DFT results

| compound | system | method | remark | most stable defect charge state with the Fermi energy at the amorphous Si3N4 valence-band edge [e] | equilibrium charge state at E_F = E_C in a-Si3N4 [e] |
|---|---|---|---|---|---|
| an N dangling bond (backed by two Si) with S in place of the N near the interface of SiO2 on Si3N4 | 6.0 Å into the amorphous Si3N4 from interface 2 | hybrid DFT (HSE06) | one site in one model; shallow levels aren't counted | 2 | 0.00 |